Computed values

amorphous SiO<sub>2</sub> surface carrying 4.1 × 10¹⁴ OH/cm², gain peak (mostly the symmetric C-H stretch of CH2 bonded to two C) in the infrared difference spectrum (after less before, reacting groups only, field normal to the surface, 20 cm-1 line width) of the step O-H* + O-Si(nPr)Cl2* → (O)2Si(nPr)Cl* + HCl (earlier: Si(nPr)Cl3 binds at O-H and loses Cl as HCl), 1.5 nm² cell | r²SCAN+rVV10 (remark: such values missed their lab check in r2SCAN+rVV10; one small patch, and a learned potential made the glass; the product may have lower forms) | harmonic wavenumber: 3020 cm-1
amorphous InGaZnO4 with 6.9 OH per nm², band of the bend of OH bonded to two Zn (mixed with the Mo-O stretch of O bonded to Ga and Mo; one mode per cell) at the reacting site before the step O-H* + O-MoO2Cl* → (O)2MoO2* + HCl (earlier: MoO2Cl2 binds at O-H and loses Cl as HCl), 1.2 nm² cell | r²SCAN+rVV10 (remark: such values missed their lab check in r2SCAN+rVV10; one small patch, and a learned potential made the glass) | harmonic wavenumber: 819 cm-1 | harmonic vibrational frequency upon H-to-D isotopic substitution: 616 cm-1
Ge(111), with one H on each top Ge atom, band of the rock of CH3 bonded to Si (mixed with the antisymmetric Si-C stretch of CH3 bonded to Si; the 2nd highest in wavenumber of 3 such; 2 modes per cell) at the reacting site after the step Ge-H* + SiMe3(NMe2) → Ge-SiMe3* + HNMe2, 1.2 nm² cell | rev-vdW-DF2 (remark: the product may have lower forms) | intensity-weighted average harmonic wavenumber: 732 cm-1
(0001) surface of β-Si<sub>3</sub>N<sub>4</sub> bearing 6.0 NH<sub>2</sub> and 6.0 NH per square nanometer, band of the C-C stretch of CH bonded to two C and Ru (the lower in wavenumber of 2 such; one mode per cell) at the reacting site after the step N-H* + RuCp2 → N-Ru(C5H5)* + CpH, 1.5 nm² cell | r²SCAN+rVV10 (remark: such values missed their lab check in r2SCAN+rVV10; the product may have lower forms) | harmonic wavenumber: 1117 cm-1 | harmonic vibrational frequency upon H-to-D isotopic substitution: 1058 cm-1
hydroxylated (-111) surface of monoclinic HfO<sub>2</sub> with 2.3 terminal OH/nm² and 2.3 bridging OH/nm², gain peak (mostly the O-H stretch of OH bonded to two Hf) in the infrared difference spectrum (after less before, reacting groups only, field normal to the surface, 20 cm-1 line width) of the step O-MoF5* + H2O → O-MoF4(OH)* + HF (earlier: MoF6 binds at O-H and loses F as HF), 1.3 nm² cell | r²SCAN+rVV10 (remark: such values missed their lab check in r2SCAN+rVV10; other bonds also changed, which the equation doesn't show; the product may have lower forms) | harmonic wavenumber: 3846 cm-1
bare Ru(0001), band of the symmetric Ru-Ti stretch of Ti bonded to two Cl and four Ru (mixed with the symmetric Ti-Cl stretch of Cl bonded to Ru and Ti; one mode per cell) at the reacting site before the step TiCl2* → TiCl* + Cl* (earlier: TiCl4 dissociates at its bond to Cl, then the fragment gives Cl to the face), 1.0 nm² cell | rev-vdW-DF2 (remark: such values missed their lab check in r2SCAN+rVV10) | harmonic wavenumber: 308 cm-1
clean Mo(110) surface, band of the antisymmetric Mo-C stretch of CH2 bonded to three Mo (one mode per cell) at the reacting site after the step Me* → CH2* + H* (earlier: Me is adsorbed alone), 1.1 nm² cell | r²SCAN+rVV10 (remark: such values missed their lab check in r2SCAN+rVV10; the product may have lower forms) | harmonic wavenumber: 384 cm-1 | harmonic vibrational frequency upon H-to-D isotopic substitution: 346 cm-1
otherwise H-saturated Si(111) surface, band of the antisymmetric Ge-H stretch of GeH3 bonded to Si (4 modes per cell) at the reacting site after the step Ge2H6(g) → GeH3* + GeH3* (at two neighbouring top atoms (bare Si and bare Si)), 1.2 nm² cell | rev-vdW-DF2 (remark: the product may have lower forms) | intensity-weighted average harmonic wavenumber: 2066 cm-1
cubic carbon (space group Fd-3m), magnesium-hydrogen pair (Mg<sub>C</sub>–H<sub>i</sub>), charge -1, Cs symmetry, local vibrational mode: the 4th highest of 4, mostly of atoms other than the defect's H and Mg | DFT-r2SCAN (remark: may depend on the cell's size and k-points) | harmonic wavenumber: 1374 cm-1
AlN(10-10), with one NH2 on each top Al and one H on each top N, band of the Hf-N stretch of NH bonded to Al and Hf (mixed with the Hf-N stretch of NH2 bonded to Hf; one mode per cell) at the reacting site before the step N-H* + N-Hf(NH2)3* → (N)2Hf(NH2)2* + NH3 (earlier: HfCl4 binds at N-H and loses Cl as HCl, then NH3 replaces the grafted group's Cl with NH2, releasing HCl (three times)), 0.9 nm² cell | r²SCAN+rVV10 (remark: less sure, as it couples to atoms that were held) | harmonic wavenumber: 560 cm-1
zincblende indium phosphide, beryllium-vacancy pair (Be<sub>In</sub>–V<sub>P</sub>), charge 0, Cs symmetry, local vibrational mode: the highest of 9 | PBEsol at r²SCAN's lattice | vibrational wavenumber in the harmonic approximation using a cell with 64 sites and a single k point: 556 cm-1
A-type lanthanum oxide, substitutional aluminum impurity at the lanthanum site (Al<sub>La</sub>), charge +1, C1 but nearly Cs symmetry, local vibrational mode: the 3rd highest of 4, mostly of atoms other than the defect's Al | DFT-r2SCAN (remark: its lab check passed, but had no case like this) | harmonic wavenumber: 659 cm-1
rutile germanium dioxide (space group P4<sub>2</sub>/mnm), nitrogen-hydrogen pair (N<sub>O</sub>–H<sub>i</sub>), charge +1, Cs symmetry, local vibrational mode: the 2nd highest of 3, a bend or wag of H across its bond to O | PBEsol at r²SCAN's lattice | harmonic wavenumber: 1256 cm-1
2H-molybdenum disulfide (space group P6<sub>3</sub>/mmc), carbon-rhenium pair (C<sub>S</sub>–Re<sub>Mo</sub>), 2H polytype, at the measured lattice, charge 0, Cs symmetry, local vibrational mode: the 3rd highest of 3 | RPBE | harmonic wavenumber: 576 cm-1